Calculated properties

| Crystal | Case | Method | Remark | log10 of the gas-surface reaction rate per available site (s⁻¹) at a reactant partial pressure of 1 Torr and 100 °C | log10 of the gas-surface reaction rate per available site (s⁻¹) at a reactant partial pressure of 1 Torr and 200 °C | log10 of the gas-surface reaction rate per available site (s⁻¹) at a reactant partial pressure of 1 Torr and 300 °C | log10 of the gas-surface reaction rate per available site (s⁻¹) at a reactant partial pressure of 1 Torr and 400 °C | log10(k/s⁻¹) from the adsorbed state at 100 °C | log10(k/s⁻¹) from the adsorbed state at 200 °C |
|---|---|---|---|---|---|---|---|---|---|
| α-cristobalite SiO<sub>2</sub>(101) at a hydroxyl coverage of 4.9 nm⁻² (one OH per silanol Si) | reaction O-WCl5* + H2O → O-WCl4(OH)* + HCl (co-reactant's ligand exchange; following O-H* + WCl6 → O-WCl5* + HCl; the grafted W is bonded to one O of the surface), cell area 1.63 nm² | transition-state theory on HSE06-D3(BJ)//r2SCAN+rVV10 | r2SCAN+rVV10 missed its lab check on barriers | -6.4 | -4.8 | -3.7 | -2.9 | -5.1 | -1.4 |